Computed values

Task: estimate the DFT-r2SCAN result for LaAuO2 (P63/mmc).
Answer: enthalpy of formation -2.42 eV atom⁻¹

Task: estimate the MACE-MPA-0 (machine-learned potential) result for Mn2Pd4SiGe (Amm2) (1 + 1 superlattice).
Answer: GH 43.55 GPa, E_Hill 117.0 GPa, highest phonon frequency at q = 0 for the cell used in the calculation 339.2 cm^-1, Hill-averaged Poisson ratio 0.343, longitudinal wave speed cL in a polycrystal 4.551 km s⁻¹ and transverse acoustic velocity vT in polycrystalline form 2.223 km s⁻¹

Task: estimate the PET-MAD-S 1.6 (machine-learned potential) result for GeSe2 (I-42d).
Answer: single-crystal elastic constant C44 23.19 GPa, Hill-averaged Poisson ratio 0.225, longitudinal wave speed cL in a polycrystal 2.978 km s⁻¹, transverse acoustic velocity vT in polycrystalline form 1.773 km s⁻¹ and Debye temperature derived from elastic moduli 192.3 K

Task: estimate the DFT-r2SCAN result for Sc2NAs (R-3m).
Answer: enthalpy of formation -1.66 eV atom⁻¹

Task: estimate the PET-MAD-S 1.6 (machine-learned potential) result for Ta3Nb3Pt2 (R-3) (2 + 2 superlattice).
Answer: GH 53.40 GPa, E_Hill 145.8 GPa, Hill-averaged Poisson ratio 0.365, longitudinal wave speed cL in a polycrystal 4.137 km s⁻¹, transverse acoustic velocity vT in polycrystalline form 1.908 km s⁻¹ and Debye temperature derived from elastic moduli 248.2 K

Task: estimate the MS-B86bl result for Ta2WTi (P4/mmm).
Answer: enthalpy of formation 0.01 eV atom⁻¹

Task: estimate the DFT-PBEsol result for Zr8MnNi (C2/m) (2 + 2 superlattice).
Answer: volume 19.7 Å³ per atom

Task: estimate the SevenNet-0 (machine-learned potential) result for Ca2LuGeN (P4/mmm).
Answer: compression modulus 80 GPa

Q: What does TM give for VMn2 (I4/mmm) (remark: doubtful: it includes the strain energy of another functional's geometry)?
A: The enthalpy of formation is -0.11 eV atom⁻¹.

Task: estimate the DFT-PBEsol result for HfMn2Co2Zn (P-4m2) (2 + 2 superlattice).
Answer: enthalpy of formation -0.16 eV atom⁻¹

Task: estimate the DFT-r2SCAN result for Ta3Nb3Zn2 (R32) (1 + 1 superlattice).
Answer: enthalpy of formation 0.03 eV atom⁻¹

Q: What does PBEsol+D3 give for Zn2SnPbPBi2Sb (P1) (1 + 1 superlattice)?
A: The N(E) within ~0.4 eV of EF is 0.172 states/eV per atom.

Q: What does DFT-r2SCAN give for BaSrMg4Cu2In2 (P4mm) (1 + 1 superlattice)?
A: The N(E) within ~0.4 eV of EF is 0.619 states/eV per atom.

Task: estimate the DFT-PBEsol result for ZrMnGaC (P-6m2).
Answer: N(E) within ~0.4 eV of EF 0.607 states/eV per atom, spin polarization ratio near the Fermi energy -22.93 % and maximum site-projected spin moment 1.362 μB

Task: estimate the MACE-MPA-0 (machine-learned potential) result for Ti4CrMoCo2 (P4/mmm) (1 + 1 superlattice).
Answer: single-crystal elastic constant C44 44.15 GPa, Hill-averaged Poisson ratio 0.357, longitudinal wave speed cL in a polycrystal 5.854 km s⁻¹, transverse acoustic velocity vT in polycrystalline form 2.763 km s⁻¹ and Debye temperature derived from elastic moduli 384.1 K

Task: estimate the DFT-HSE06 result for wolframite-type MnMoO4 (P2/c).
Answer: calculated electronic band gap 1.68 eV

Q: What does DFT-r2SCAN give for AgGaSeS (Pmm2) (1 + 1 superlattice)?
A: The electron effective mass is 0.12 m₀.

Q: What does HSEsol give for SrPtSnSiGe (P4mm) (1 + 1 superlattice)?
A: The calculated electronic band gap is 0.00 eV.

Q: What does HSEsol give for ZrPtSi2 (Cmcm)?
A: The calculated electronic band gap is 0.00 eV.

Task: estimate the SCAN+rVV10 result for Sb3Te2 (R-3m).
Answer: calculated electronic band gap 0.00 eV

Task: estimate the v2-sregTM result for HfTiS4 (P-3m1) (2 + 2 superlattice).
Answer: N(E) within ~0.4 eV of EF 0.388 states/eV per atom

Q: What does DFT-HSE06 give for Au3CuIn (P3m1)?
A: The N(E) within ~0.4 eV of EF is 0.278 states/eV per atom.

Task: estimate the SevenNet-0 (machine-learned potential) result for Nb6TlIn (P-4m2) (2 + 2 superlattice).
Answer: volume 19.1 Å³ per atom

Q: What does PET-OMat-S (machine-learned potential) give for ZrTiMo2Mg2C2 (P3m1) (1 + 1 superlattice)?
A: The GH is 56.01 GPa, the E_Hill is 141.5 GPa, the highest phonon frequency at q = 0 for the cell used in the calculation is 635.9 cm^-1, the Hill-averaged Poisson ratio is 0.264, the longitudinal wave speed cL in a polycrystal is 5.701 km s⁻¹ and the transverse acoustic velocity vT in polycrystalline form is 3.231 km s⁻¹.

Q: What does MS0 give for BiNbO4 (Cmc21) (remark: doubtful)?
A: The electron effective mass is 0.82 m₀.

Q: What does DFT (LDA) give for HfTiNi3CuGa2 (P3m1) (2 + 2 superlattice)?
A: The N(E) within ~0.4 eV of EF is 0.562 states/eV per atom.

Task: estimate the PBEsol+DMFT result for TiWSi2O8 (Imm2) (1 + 1 superlattice).
Answer: calculated electronic band gap 0.00 eV

Task: estimate the PET-MAD-S 1.6 (machine-learned potential) result for Cu2InAlS2TeSe (P1) (1 + 1 superlattice).
Answer: enthalpy of formation -0.65 eV atom⁻¹

Q: What does DFT-r2SCAN give for TaCu2Pd (Pmmn)?
A: The enthalpy of formation is -0.09 eV atom⁻¹.

Q: What does PET-OMAD-S (machine-learned potential) give for WBC (P2/c) (2 + 2 superlattice)?
A: The GH is 239.9 GPa, the E_Hill is 588.2 GPa, the Hill-averaged Poisson ratio is 0.226, the longitudinal wave speed cL in a polycrystal is 7.249 km s⁻¹, the transverse acoustic velocity vT in polycrystalline form is 4.313 km s⁻¹ and the Debye temperature derived from elastic moduli is 686.8 K.

Q: What does DFT-PBEsol give for Sc4Te2SeS (R3m) (2 + 2 superlattice)?
A: The enthalpy of formation is -1.55 eV atom⁻¹.

Task: estimate the DFT-r2SCAN result for Sc3CuPt (P2/m) (1 + 1 superlattice).
Answer: mean bond length at the Pt site for 8-fold coordination 2.789 angstrom and mean bond length at the Cu site for 8-fold coordination 2.801 angstrom